Simulation summary

1. Al$_{2}$PBi (I$\bar{4}$2d), -1.5% uniaxial strain along [001]: PBEsol on HSE06 bands + SOC hole mobility at 300 K (along the stress) 753.3 cm²/(V s)
2. TiSiC$_{2}$ (P$\bar{4}$m2), -1.5% uniaxial strain along [110]: PBEsol on HSE06 bands + SOC hole mobility at 300 K (along the stress) 62.72 cm²/(V s)